Simulation summary

PBEsol+DMFT at 600 K with a fixed double counting, paramagnetic gives tetragonal ScCo2Sn intermetallic in I4/mmm (double counting: fixed, bands: pbesol, kelvin: 600) a gap in the paramagnetic DMFT spectral function of 0.0 eV, a m*/m_DFT from DMFT of 1.94, an electronic specific heat coefficient γ per formula unit from dynamical mean-field theory of 31.7 mJ/(mol K²), a largest long-time local moment (z component, paramagnetic DMFT) of 0.49 Bohr magnetons and a largest DMFT instantaneous on-site magnetic moment (z component) of 1.44 Bohr magnetons.
r²SCAN+rVV10 gives Hg4PoTe3 in P3121 a bulk modulus B of 26 GPa.
r²SCAN+D4 gives rhombohedral Bi2GeSe4 in R-3m a G-modulus of 18 GPa and a Young modulus of 45 GPa.
r²SCAN gives Fe6GaGe in P4/mmm a formation energy from the elements of -0.05 eV/atom.
r²SCAN predicts that rhombohedral potassium strontium ruthenium oxide (KSr3RuO6) in R-3c has a maximum magnetic moment on an individual atom of 1.57 Bohr magnetons, a saturation magnetic polarisation J_s of 0.00 T and a ferromagnetic stabilization energy relative to the lowest competing magnetic order of -14 meV per magnetic atom.
r²SCAN+rVV10 predicts that tetragonal Sb3S4 in P4/mmm has a formation energy from the elements of -0.02 eV/atom.
r²SCAN+U predicts that tetragonal manganese tungsten oxide (Mn4WO5) in I4/m has a magnetization M of 0.00 μB/atom.
r²SCAN+U+rVV10 gives delafossite LaCuO2 a ρ of 5.42 g/cc.
r²SCAN gives the (114) surface of MgCo2Ge2 in I4/mmm (no spin) a workfunction of 4.12 eV.
diffusion Monte Carlo on cohesion (with LDA's fixed nodes) predicts that orthorhombic CsBI4 in Pnma has an E_coh (DMC) of 2.76 eV/atom.
r²SCAN+rVV10 gives monoclinic niobium sulfide (Nb2S5) in C2/m a formation energy from the elements of -1.06 eV/atom.
r²SCAN predicts that rhombohedral copper scandium oxide (CuSc3O6) in R-3 has a maximum magnetic moment on an individual atom of 1.03 Bohr magnetons, a saturation magnetic polarisation J_s of 0.00 T and a ferromagnetic stabilization energy relative to the lowest competing magnetic order of -6 meV per magnetic atom.
r²SCAN+rVV10 predicts that trigonal hafnium selenide (HfSe) in P-3m1 (non-spin-polarized) has an average volume per atom of 24.2 Å³/atom.
r²SCAN gives cubic ordered Sc0.75Ga0.25N in P-43m a ρ of 3.96 g/cc, a decomposition energy (negative if stable) of 328 meV/atom and a cohesive energy E_c of 5.73 eV/atom.
r²SCAN predicts that triclinic Ba3CS in P-1 has a formation energy from the elements of -0.99 eV/atom.
r²SCAN+rVV10 gives monoclinic GeTeS in P2_1/c a calculated bandgap energy of 1.29 eV.